With GGA-PBEsol, we obtain for a neutral Co-on-Si antisite in ZrTiCoSi2 (space group I-4m2) (25-atom cell, from the pure elements) a defect formation enthalpy ΔHf of -0.28 eV.
Calculations on a neutral vacancy on the Sn sublattice in barium titanium tin oxide (Ba2TiSnO6) (space group Fm-3m, no. 225) (40-atom cell, from the pure elements) with r2SCAN+D3(BJ)-ATM yield a defect formation enthalpy ΔHf of 11.22 eV.